Calculated properties

| Compound | Space group | System | Theory | Result |
|---|---|---|---|---|
| Al1 Cd1 Zn1 | P4mm | - | DFT-LDA | volume 17.2 Å³/atom |
| TiGe | P63/mmc | started as wurtzite | r2SCAN meta-GGA | formation energy per atom -0.23 eV per atom |